DFT results

Within PBEsol on rescaled r2SCAN geometries, (111) cleavage through a layer of substitutional Bi on Al sites in aluminium in Fm-3m, cubic (Γ_Bi = 3.63 nm⁻² (1 per 4 primitive 2D cells), cell charge q = 0, cleaved between atomic planes spaced by 2.30 Å) (remark: not checked against measurements; the guests' form in the crystal is probably only metastable) is found to have a change in rigid work of separation per Bi atom relative to the pure crystal of -0.90 eV, a maximum traction under rigid separation (estimated at the r2SCAN peak-traction opening) of 8.48 GPa and a relative shift of the maximum traction from the pure-crystal value, estimated at the opening of maximum traction in r2SCAN of -30.2 %.